Q: What does PET-MAD-S 1.6 (machine-learned potential) give for ZnV2O6 in C2 (remark: doubtful)?
A: The average volume per atom is 12.7 Å³/atom.

Q: What does DFT (r2SCAN) give for Al1 Sn1 Zr6 in P4/mmm?
A: The formation energy per atom is -0.36 eV per atom.

Task: estimate the DFT (PBEsol) result for Bi2 Cs2 O5 in P1 (-1.5% uniaxial strain along [100]) (remark: doubtful).
Answer: maximum distance from Cs to its first-shell neighbors 3.628 Å

In the lab, unstrained Si (diamond, Fd-3m) shows a highest zone-centre phonon of 520.2 cm⁻¹ (single crystal, 298 K, Raman scattering).
Q: What does GFN1-xTB (tight binding) give for BC8 elemental silicon (+1.5% uniaxial strain along [001]) (remark: without LO-TO splitting)?
A: The highest optical phonon frequency at Γ is 381 1/cm.